DFT results

SrHe2TiF6 in #225 by SevenNet-l3i5 (machine-learned potential) (remark: without LO-TO splitting) -> highest phonon wavenumber at q = 0 (without LO–TO splitting) 596 cm⁻¹
GeH3Cl in #36, at 4.5 GPa by HSE06+D3 (remark: without LO-TO splitting) -> highest phonon wavenumber at q = 0 (without LO–TO splitting) 2290 cm⁻¹
Ba3SnTi2O9 in #164 by SevenNet-0 (machine-learned potential) (remark: without LO-TO splitting) -> highest phonon wavenumber at q = 0 (without LO–TO splitting) 715 cm⁻¹
L12 TiCo3 in Pm-3m by SOGGA (remark: without LO-TO splitting) -> highest phonon wavenumber at q = 0 (without LO–TO splitting) 305 cm⁻¹
Mg3Au2Cu in #65 by r2SCAN (remark: without LO-TO splitting) -> highest phonon wavenumber at q = 0 (without LO–TO splitting) 288 cm⁻¹
TaNb2Cr2Mo in Cmmm, +2.4% biaxial strain in the (010) plane, other dimensions held by r2SCAN (remark: without LO-TO splitting) -> highest phonon wavenumber at q = 0 (without LO–TO splitting) 235 cm⁻¹
NbMoN in #129, +2% biaxial strain in the (001) plane by HSE06 (remark: without LO-TO splitting) -> highest phonon wavenumber at q = 0 (without LO–TO splitting) 617 cm⁻¹
FeCo2PtN in P4/mmm by PBEsol (remark: without LO-TO splitting) -> highest phonon wavenumber at q = 0 (without LO–TO splitting) 611 cm⁻¹
MgYAlSn2 in #156 by r2SCAN (remark: without LO-TO splitting) -> highest phonon wavenumber at q = 0 (without LO–TO splitting) 258 cm⁻¹
Sc2NiAs in Amm2 by r2SCAN (remark: without LO-TO splitting) -> highest phonon wavenumber at q = 0 (without LO–TO splitting) 257 cm⁻¹
MgPt2In in #139, +3% biaxial strain in the (001) plane by PBEsol (remark: without LO-TO splitting) -> highest phonon wavenumber at q = 0 (without LO–TO splitting) 274 cm⁻¹
SbAsO4 in I41/a by PBEsol (remark: without LO-TO splitting) -> highest phonon wavenumber at q = 0 (without LO–TO splitting) 756 cm⁻¹